tetragonal Cr2Pd9Sb [P4/mmm], neutral V_Pd defect (site 2 of 4), supercell size: 24 atoms, reference: pure elements / MS-PBEl (remark: doubtful: it includes the strain energy of another functional's geometry) / defect formation enthalpy ΔHf 1.62 eV
MgNbPt2 [P4/mmm] / PET-OMat-S (machine-learned potential) / lowest ω_opt(Γ) (< 0 if imaginary) 86.96 1/cm
orthorhombic BaTi2Nb2O6 [Cmmm] / DFT-HSE06 / calculated energy gap between occupied and unoccupied states 0.037 eV
monoclinic Sc4InAl2N7 [Cm], neutral In_Sc defect (site 1 of 4), supercell size: 42 atoms, reference: pure elements / DFT-PBEsol / defect formation enthalpy ΔHf 4.75 eV
NbTi3O8 [Pmm2], neutral Ti vacancy (site 3 of 3), 24-atom cell, from the pure elements / DFT-HSE06 (remark: doubtful: it includes the strain energy of another functional's geometry) / defect formation enthalpy ΔHf 10.91 eV
monoclinic HfZrW2C4 [C2/m], (010) surface, 4.7 Å thin film / HSE12s (remark: doubtful: it includes the strain energy of another functional's geometry) / surface energy σ 3.29 J m-2
tetragonal U2Ni2In [P4/mbm] / BEEF-vdW / magnetic moment per atom 0.65 μB/atom
tetragonal Hf2CuGa2 [P4/mbm], (100) surface, 9.5 Å thin film / BEEF-vdW / vacuum work function 4.14 eV
CrPtNi3 [C2/m], (100) surface, 12.7 Å film / DFT-PBEsol / D(E) averaged from about 0.2 eV below to about 0.2 eV above EF 1.520 states/eV per atom
orthorhombic CaCrO3 [Pnma], (001) surface, 10.5 Å thin film / optPBE-vdW (remark: not the ground state) / vacuum work function 4.95 eV
rhombohedral Cu4Al3 [R3m], (11-20) surface, 5.4 Å thin film / DFT-PBEsol / vacuum work function 4.34 eV
orthorhombic IrPt2CuAl8 [C222], neutral V_Pt defect (next to 8 Al and 2 Ir), supercell size: 36 atoms, reference: pure elements / r2SCAN+SOC (remark: doubtful: it includes the strain energy of another functional's geometry) / defect formation enthalpy ΔHf 1.96 eV
orthorhombic Cu2SiSe3 [Cmc2_1], (100) surface, 5.7 Å thin film / r2SCAN+D4 / calculated lowest direct band-gap energy E_dir 1.726 eV
triclinic Ba2SrCaSe3S [P1] / MS1 (remark: doubtful: it includes the strain energy of another functional's geometry) / ΔEf -2.20 eV per atom
rhombohedral Ti8C5 [R-3m], S_C defect (site 3 of 3), 1 out of 10 / DFT-r2SCAN (remark: doubtful: the average over energy may be far from the value at the Fermi level itself, and can even change the other way) / D(E) averaged from about 0.4 eV below to about 0.4 eV above EF 0.479 states/eV per atom
TaSn3S6Se2, neutral V_S defect (site 6 of 6) in a sheet, 36-atom supercell / DFT-PBEsol / D(E) averaged from about 0.4 eV below to about 0.4 eV above EF 0.274 states/eV per atom
Cs4Ca2Cl4IBr3 [Amm2] / PET-OMAD-S (machine-learned potential) / ΔEf -2.14 eV per atom
cubic SrPd4In [F-43m], neutral Pd_Sr defect, 24-atom supercell / DFT-HSE06 (remark: doubtful) / D(E) averaged from about 0.4 eV below to about 0.4 eV above EF 0.508 states/eV per atom
tetragonal Ru2Al3 [I4/mmm] / DFT-r2SCAN / average volume per atom 13.5 Å^3/atom
tetragonal SrRh2P2 [I4/mmm], S_P defect, 1 out of 10 / DFT-HSE06 (remark: doubtful: it includes the strain energy of another functional's geometry) / substitution energy -0.03 eV
triclinic NaCuZr2F11 [P-1] / DFT-PBEsol / largest local magnetic moment (spin contribution) 0.749 μB
Y4Hf2ZrO12 [P1] / SevenNet-l3i5+D3(BJ) (machine-learned potential) / bulk modulus B 164 GPa
ThCr2Si2-type BaRu2As2 [I4/mmm] / DFT-PBEsol / D(E) averaged from about 0.4 eV below to about 0.4 eV above EF 0.405 states/eV per atom
Cd8PS5Te2 [P1], close pair / MACE-MPA-0+D3(BJ) (machine-learned potential) / pair binding energy (negative = bound) 0.130 eV